the reaction N2H4* → 2 NH2* on Mo(321) precovered with 12.6 NH per nm², 1.11 nm² cell by optB88-vdW//rev-vdW-DF2 (remark: the same calculation in rev-vdW-DF2 missed its lab check on clean surfaces' barriers; the barrier may be too high, as the path starts above the reactants' lowest state; any barrier to entering the layer is left out) -> saddle-point energy with respect to the gaseous reactant -0.64 eV
elementary step SiH3CH3* → CH3* + SiH3* on Ru/Si-terminated RuSi(110) in the CsCl structure, precovered with 14.4 Si nm⁻², 0.97 nm² surface supercell by RPBE//rev-vdW-DF2 -> saddle-point energy with respect to the gaseous reactant 2.35 eV